Calculated properties

Cu (Fm-3m), adsorbed atomic Si on the (111) surface, unreconstructed, with the B step (close-packed, with a triangular microfacet), on the vicinal (332) surface with terraces 11.7 Å wide, one Si per 7.6 Å of step
functional: PBEsol
remark: the same calculation in r2SCAN+rVV10 missed its lab check
E<sub>terrace</sub> − E<sub>step</sub> (total energies at the most stable site of each kind, positive if the step is preferred): 0.91 eV
change in step line energy upon Si segregation from the terrace to the step edge: -121 meV/Å
log10 of the step-to-terrace site occupancy ratio (most stable site of each, dilute Boltzmann estimate at 25 °C): 15.5
log10 of the step-to-terrace site occupancy ratio (most stable site of each, dilute Boltzmann estimate at 200 °C): 9.7
log10 of the step-to-terrace site occupancy ratio (most stable site of each, dilute Boltzmann estimate at 400 °C): 6.8

Mo (Im-3m), adsorbed atomic Si on the (110) surface, unreconstructed, with the step along [1-11], on the vicinal (5 4 -1) surface with terraces 11.5 Å wide, one Si per 8.1 Å of step
functional: RPBE on rescaled PBEsol geometries
remark: the same calculation in r2SCAN+rVV10 missed its lab check
E<sub>terrace</sub> − E<sub>step</sub> (total energies at the most stable site of each kind, positive if the step is preferred): 0.69 eV
change in step line energy upon Si segregation from the terrace to the step edge: -83 meV/Å
log10 of the step-to-terrace site occupancy ratio (most stable site of each, dilute Boltzmann estimate at 25 °C): 11.6
log10 of the step-to-terrace site occupancy ratio (most stable site of each, dilute Boltzmann estimate at 200 °C): 7.3
log10 of the step-to-terrace site occupancy ratio (most stable site of each, dilute Boltzmann estimate at 400 °C): 5.1